Computed values

Li3Zn2SbO6 [C2/m], Sb vacancy by r2SCAN with HSE06 band edges → number of unpaired electrons per defect of charge -4 1, number of unpaired electrons per defect of charge -5 0.00
Sr(SCN)2 [No. 15], V_S, chemical potentials set by the host's decomposition products by r2SCAN with HSE06 band edges (remark: further charges may be stable) → ΔH_f (E_F = E_VBM + E_g/2) 1.51 eV
Heusler Pd2TiSn(110) surface [No. 225], outermost layer Pd2TiSn, subsurface Pd2TiSn by r2SCAN meta-GGA → perpendicular relaxation of the outermost palladium atoms away from the slab's central plane -0.14 angstrom, perpendicular relaxation of the outermost titanium atoms away from the slab's central plane -0.08 angstrom, perpendicular relaxation of the outermost tin atoms away from the slab's central plane 0.17 angstrom
PuB2O6 [C2] by r2SCAN+rVV10 → net moment μ_net of the free-standing layer 2 μB per formula unit, layer height h from lowest to highest nucleus 3.46 angstrom, bulk layer spacing d 4.37 angstrom, d_min (interlayer, atom to atom) 2.68 angstrom
marcasite-type NiSe2(010) surface [No. 58], outermost layer Se, subsurface Ni by r2SCAN meta-GGA → surface formation energy 0.5 J/m2
NdRh3C(110) surface [No. 221], outermost layer half a plane of Rh, subsurface NdRhC by r2SCAN meta-GGA → mean in-plane tensile surface stress 2.1 N/m
Sr2ZnO3(101) surface [No. 62], outermost layer Sr, subsurface 2 O and Sr by r2SCAN meta-GGA → perpendicular relaxation of the outermost strontium atoms away from the slab's central plane -0.30 angstrom
C-type Lu2Si2O7(110) surface, outermost layer 2 O, subsurface Lu, from the bulk band edges by r2SCAN meta-GGA → IP 7.4 eV
AgBiSCl2 [No. 63], Cl_S, at the allowed chemical potentials that minimize its formation energy by r2SCAN with HSE06 band edges (remark: further charges may be stable) → formation energy (charge +1, Fermi level at VBM) -0.77 eV, formation energy (charge -1, Fermi level at VBM) 2.65 eV
monoclinic double perovskite Sr2CaMoO6, La_Ca by r2SCAN with HSE06 band edges (remark: further charges may be stable) → PL FWHM (300 K, electron capture, initial charge +2) 0.69 eV
CdS [P63mc], Li on Cd's site, site 2b at 1/3 2/3 0.25, in the growth that favours it most by r2SCAN+rVV10 with HSE06 band edges (remark: further charges may be stable) → ΔH_f (E_F = E_VBM + E_g/2) 0.43 eV
NdCuSi [P63/mmc], (0001) surface, ending in half a plane of Nd over CuSi by r2SCAN meta-GGA → workfunction 1.9 eV